Q: What does r²SCAN give for a (100)-oriented surface of VH₂ (vanadium hydride) (I4/mmm) (VH₂ termination above VH₂)?
A: The surface energy is 1.78 J m⁻².